DFT results

rSCAN predicts that Co3Ge2Te2 in R-3m (remark: doubtful: it includes the strain energy of another functional's geometry) has a formation energy of 0.29 eV per atom.
r2SCAN+rVV10 predicts that Pb4SiC5 in R3m has a formation energy of 1.61 eV per atom.
HSE06 hybrid DFT gives Ba$_2$La$_2$O$_5$ in P4/mmm a formation energy of -2.98 eV per atom.
SCAN gives Sn$_2$Ge$_2$SSe$_3$ in I4/mmm a formation energy of -0.24 eV per atom.
r2SCAN-L predicts that LiCuGa2Se2S2 in C2 has a formation energy of -0.84 eV per atom.
r2SCAN meta-GGA gives BaCaGeS4 in #11 a formation energy of -1.65 eV per atom.
r2SCAN meta-GGA gives Zn$_4$SSe$_3$ in Pmm2 a formation energy of -0.88 eV per atom.
As measured, TiAl (L10 (γ), P4/mmm) has a formation enthalpy of -75.3 kJ/mol (298 K). r2SCAN meta-GGA gives B2 titanium monoaluminide a formation energy of -0.31 eV per atom.
r2SCAN+SOC predicts that Hf$_2$RuAl$_3$ in P6$_3$/mmc has a formation energy of -0.66 eV per atom.
r2SCAN meta-GGA gives Pd$_{10}$CdGaAs$_2$ in Pmmm a formation energy of -0.46 eV per atom.
In the lab, CrB2 (P6/mmm) shows a formation enthalpy of -31 kcal/mol (C32, hexagonal). r2SCAN meta-GGA predicts that AlB2-type chromium diboride in P6/mmm (remark: doubtful) has a formation energy of -0.34 eV per atom.
WC predicts that NbAg$_3$ in Fm-3m has a formation energy of 0.32 eV per atom.
PET-OMat-S (machine-learned potential) gives Na$_2$MgSnCl$_6$ in R3 a formation energy of -1.74 eV per atom.
DFT-LDA predicts that Co$_3$CuAl$_3$ in R3m (remark: doubtful: it includes the strain energy of another functional's geometry) has a formation energy of -0.07 eV per atom.
SOGGA predicts that NaCuCoTeSe in P3m1 (remark: doubtful: it includes the strain energy of another functional's geometry) has a formation energy of -0.23 eV per atom.
HSE06 hybrid DFT gives FeNi$_2$Ga in P4/mmm (remark: doubtful: it includes the strain energy of another functional's geometry) a formation energy of -0.27 eV per atom.
r2SCAN meta-GGA predicts that K$_2$Li$_2$SrP$_2$ in R-3m has a formation energy of -0.73 eV per atom.
PBEsol+D3(BJ) gives dibarium germanate in Ama2 (remark: doubtful: it includes the strain energy of another functional's geometry) a formation energy of -2.53 eV per atom.
MACE-MPA-0 (machine-learned potential) gives Mn$_3$Co$_4$Ga in I4/mmm a formation energy of -0.14 eV per atom.
DFT (PBEsol) predicts that W$_3$MoO$_{12}$ in I4mm has a formation energy of -2.15 eV per atom.
r2SCAN meta-GGA gives RhPdAs in P-62m a formation energy of -0.49 eV per atom.
PET-OMAD-S (machine-learned potential) predicts that BeHg$_2$SSe$_2$ in Imm2 has a formation energy of -0.37 eV per atom.
AM05 gives BaRh$_3$Ge$_2$ in P6/mmm a formation energy of -0.67 eV per atom.
SCAN+rVV10 predicts that Rb$_3$ReH$_6$ in Fm-3m has a formation energy of -0.10 eV per atom.
r2SCAN-L predicts that YbIrIn$_5$ in P4/mmm has a formation energy of -0.41 eV per atom.
HSE06 hybrid DFT predicts that Y$_2$PdAg in Fm-3m has a formation energy of -0.68 eV per atom.
MACE-MPA-0 (machine-learned potential) predicts that Ta3NiGe2Si2 in Pmm2 (remark: doubtful: it relaxed to a cell whose proportions differ from the given one's by over 8%) has a formation energy of -0.19 eV per atom.
r2SCAN meta-GGA gives CdScBi in P4/nmm a formation energy of -0.43 eV per atom.
optB86b-vdW gives Cu$_2$Ag in C2/m (remark: doubtful: it includes the strain energy of another functional's geometry) a formation energy of 0.07 eV per atom.
TM gives Rh$_6$IrPt in P4/mmm (remark: doubtful: it includes the strain energy of another functional's geometry) a formation energy of -0.02 eV per atom.
SevenNet-l3i5 (machine-learned potential) gives SrCu in P6$_3$/mmc a formation energy of -0.12 eV per atom.
DFT-LDA gives YZr$_2$N$_3$ in I4/mmm (remark: doubtful: it includes the strain energy of another functional's geometry) a formation energy of -2.13 eV per atom.